Simulation summary

| crystal | symmetry | theory | result |
|---|---|---|---|
| YbFe4Ge2 | P42/mnm, #136 | r2SCAN meta-GGA | width of hyperbolic range 0.00 eV |
| YPt5Si | P4/mmm, #123 | r2SCAN meta-GGA | width of hyperbolic range 0.00 eV |
| CaBi2 | Cmcm, #63 | r²SCAN+rVV10 | width of hyperbolic range 0.47 eV |
| BaEu2CoO5 | Immm, #71 | r²SCAN+U | width of hyperbolic range 0.05 eV; mean interband ε2 from 800 to 2500 nm 2.6 |
| LaMgPt | P-62m, #189 | r2SCAN meta-GGA | width of hyperbolic range 0.00 eV |
| Ta4W3Ru | Pmmm, #47 | r2SCAN meta-GGA | width of hyperbolic range 0.00 eV |
| Fe2NiPt3 | Cmmm, #65 | r2SCAN meta-GGA | width of hyperbolic range 0.00 eV |
| orthorhombic Ni4B3 | - | r2SCAN meta-GGA | width of hyperbolic range 0.00 eV |
| Y3Mg3Ir2Pd | P-62m, #189 | r2SCAN meta-GGA | width of hyperbolic range 0.00 eV |
| SrPt2Sb2 | P4/nmm, #129 | r2SCAN meta-GGA | width of hyperbolic range 0.00 eV |
| Ag4Al5 | P-1, #2 | r2SCAN meta-GGA | width of hyperbolic range 0.00 eV |
| CaIr3Si2 | Imma, #74 | r2SCAN meta-GGA | width of hyperbolic range 0.12 eV |